First-principles data

formula  symmetry  method  remark  highest zone-center phonon [cm⁻¹]
MgPb2SnS4  C2/m  DFT-PBEsol  without LO-TO splitting  244
Cd1 Hg2 Mg1 Te4  P3m1, #156  PET-OMat-S (machine-learned potential)  without LO-TO splitting  244
Cd4 Pb1 Se5  I4/mmm, #139  DFT-PBEsol  without LO-TO splitting  169
Pu1 Ru2  P63/mmc, #194  MACE-MPA-0 (machine-learned potential)  without LO-TO splitting  238
Ag4 Np1 O5  I4/m, #87  SevenNet-0 (machine-learned potential)  without LO-TO splitting  519
Hf3GaC  Pm-3m  DFT-PBEsol  without LO-TO splitting  637
Hf1 O6 Sc2 Sr1  R-3, #148  MACE-MPA-0+D3(BJ) (machine-learned potential)  without LO-TO splitting  698
V5Pd  C2/m  DFT-PBEsol  without LO-TO splitting  327